* LiSbO2 (Pmma): DFT-PBE maximum first-shell Sb–neighbour separation r_max 2.222 angstrom
* ScGa2AlO6 (R3): MACE-MPA-0 (machine-learned potential) V/N 10.1 Å3/atom
* Sn2SiGe3 (P3m1), +0.75% (0001) biaxial strain: DFT-PBEsol V/N 26.4 Å3/atom
* TiNb3O8 (Immm): revPBE V/N 11.8 Å3/atom
* Nb2O5 (Pmm2), +1.5% biaxial strain in the (001) plane: DFT-PBE calculated band gap 1.31 eV [lab value: unstrained Nb2O5 (phase not stated): band gap 3.4 eV (approximate)]
* PbSe, sheet, +2% biaxial strain in its plane: DFT-PBEsol (remark: without LO-TO splitting) highest phonon wavenumber at q = 0 (without LO–TO splitting) 179 cm⁻¹
* ordered Mg3Sb1.5As0.5 (R-3m): DFT (r2SCAN) heat of formation -0.43 eV/atom
* MoTe4Br, sheet, +2% uniaxial strain in its plane, at right angles to a shortest lattice vector, other dimensions held: DFT (r2SCAN) lowest optical-branch frequency at the BZ center (negative for an imaginary mode) 16.76 cm⁻¹
* CdSnS2 (Pmm2), fixed PbSnS2 cell: DFT-PBEsol calculated band gap 0.00 eV
* In3N2As (Imm2), +1% (001) biaxial strain: DFT-PBE mean density of states in a window of roughly ±0.2 eV centred on EF 0.079 states/eV per atom
* Sn2CSi5 (Cmm2), -2.25% strain along [010], no Poisson relaxation: revPBE+D3(BJ) strain energy per atom 5.167 meV per atom, uniaxial normal stress (compression negative) -3.677 GPa
* LiAu2Sb2 (I4/mmm), under an applied pressure of 1 GPa: PET-OMat-S (machine-learned potential) V/N 24.7 Å3/atom